{"compound": "heavily Mg-doped 4H-SiC (P6_3mc) with 6.25% substitution on the C sublattice (3.0×10²¹ cm⁻³)", "system": "periodic array of neutral dopants, site beside 4 Si (quasi-cubic), at the undoped r2SCAN lattice, site symmetry 1, no spin-orbit coupling", "method": "HSE06 on r2SCAN geometries", "remark": "not checked against measurements; the structure may be peculiar to so small a cell; another form is close in energy, and other methods may prefer it; the conduction band edge is ill-defined", "shift on doping of the fourth-lowest level into which the conduction band edge splits [eV]": 0.221, "spectral weight of the fourth-lowest level into which the conduction band edge splits [%]": 13, "shift on doping of the fifth-lowest level into which the conduction band edge splits [eV]": 0.291, "spectral weight of the fifth-lowest level into which the conduction band edge splits [%]": 14, "shift on doping of the sixth-lowest level into which the conduction band edge splits [eV]": 0.531, "spectral weight of the sixth-lowest level into which the conduction band edge splits [%]": 9.0}
{"compound": "GaAlAs2 (P-4m2) with C on 3.12% of the Ga sites (3.4×10²⁰ cm⁻³)", "system": "ordered alloy, periodic array of neutral dopants, at the undoped r2SCAN lattice, no spin-orbit coupling", "method": "TASK on r2SCAN geometries", "remark": "not checked against measurements; the conduction band edge is ill-defined", "shift on doping of the fourth-lowest level into which the conduction band edge splits (majority spin) [eV]": 0.380, "spectral weight of the fourth-lowest level into which the conduction band edge splits (majority spin) [%]": 10}